| Compound | Symmetry | System | Theory | Remark | Result |
|---|---|---|---|---|---|
| Ti₄FeS₈ | C2/m | pressurized to 5 GPa | r2SCAN meta-GGA | - | a-axis length 10.87 Å; lattice parameter b 6.689 Å; lattice parameter c 7.874 Å; D_calc 3.998 g/cc; mean distance to the closest neighbouring atom 2.318 Å; shortest Ti–neighbor distance in the first coordination shell 2.358 Å |
| AgMgAuSn | F4̄3m | pressurized to 4.5 GPa | DFT (PBEsol) | - | a-axis length 6.615 Å; D_calc 10.28 g/cc; mean distance to the closest neighbouring atom 2.864 Å; shortest Sn–neighbor distance in the first coordination shell 2.864 Å; d_max from Sn to its first coordination shell 2.864 Å; volume change -4.542 % |
| EuRhSi | Pnma | - | PBE+U | - | mean atomic volume 19.4 Å³/atom |
| VNbC₂ | P6̄m2 | - | r2SCAN meta-GGA | - | DOS near EF (about ±0.2 eV) 0.520 states/eV per atom; Fermi velocity averaged over the Fermi surface 3.925 10⁵ m/s |
| Ir3Ge7-type Mo₃Sb₇ | - | - | WC | - | DOS near EF (about ±0.4 eV) 0.841 states/eV per atom |
| SnPt₃SSe₇ | P3m1 | ε_biax = +2.4% in the (0001) plane | PBE+D3(BJ) | - | a-axis length 3.861 Å; lattice parameter c 19.58 Å; D_calc 8.466 g/cc; mean distance to the closest neighbouring atom 2.579 Å; shortest Se–neighbor distance in the first coordination shell 2.544 Å; d_max from Se to its first coordination shell 2.735 Å |
| LiVO₂ | I4₁/amd | - | DFT-LDA | - | net magnetization 0.00 Bohr magnetons per atom |
| Sm2Fe2MoGe4 | P21/c | - | DFT (PBE) | - | mean atomic volume 17.8 Å³/atom |
| MgYGaSnN4 | Pm | - | DFT-LDA | doubtful | directionally averaged hole effective mass (harmonic mean) 2.465 m₀ |
| TiCoSi₄ | Amm2 | - | DFT (PBE) | - | DOS near EF (about ±0.2 eV) 0.545 states/eV per atom |
| Cs2Pb2Cl3Br3 | Pmmm | +2.4% uniaxial strain along [010] | SevenNet-0 (machine-learned potential) | - | mean atomic volume 41.2 Å³/atom |
| KGaSe₂ | I4̄2d | ε_biax = +1.6% in the (001) plane | RPBE | - | energy difference ΔE with respect to the unstrained lattice 3.351 meV atom⁻¹; avg. in-plane stress (+ = tension) 0.656 GPa |
| AuAlOSe | P4/nmm | - | MACE-MPA-0 (machine-learned potential) | without LO-TO splitting | maximum zone-center phonon frequency (no LO-TO splitting) 494 cm^-1 |
| MnFeCoSn | F-43m | - | PET-OMat-S (machine-learned potential) | - | mean atomic volume 13.2 Å³/atom |
| GeSc₂Se₂Te₂ | Imm2 | +1% [010] uniaxial strain | PBE0 | - | calculated minimum vertical band gap 1.638 eV |
| Ge2ZrTiO6 | P4/mmm | - | DFT (PBEsol) | - | ΔHf -2.09 eV/atom |